Compound; System; Functional; Remark; Trap energy E_T − E_V for the +2/0 transition, with respect to the a-InGaZnO4 valence band [eV]
an O vacancy near the interface of amorphous SiO2 on amorphous InGaZnO4; 1.5 Å into the amorphous SiO2 from interface 2, at a site bonded to 2 Si; TASK; "one site in one model; one charge is only metastable; includes a wider rearrangement of the stack; the carrier is trapped on other atoms nearby; a lower state of another sort isn't counted; not converged with the cell's size; the same calculation in HSE06 missed its lab check"; 2.94